Computed values

We ran RPBE + dilute-defect thermodynamics on Pt₂Al₃ in P-3m1 (Pt-rich by 0.2 at.%) (remark: the same calculation in r2SCAN missed its lab check on diffusion in compounds; a lower path may exist) and found that its effective diffusion activation energy, Pt vacancy mechanism, c direction, 300 °C, including vacancy formation and migration is 5.51 eV, its Ea = E_f + Em for diffusion along [001] mediated by Al antisite-vacancy pairs at 300 °C, effective value is 9.49 eV, its Ea = E_f + Em for diffusion along [001] mediated by Pt antisite-vacancy pairs at 300 °C, effective value is 1.70 eV, its effective Ea of diffusion by the divacancy mechanism at 300 °C, c direction, sum of formation and migration energies is 5.02 eV and its effective activation energy of Pt interstitial diffusion along the c axis at 300 °C (formation + migration) is 2.87 eV.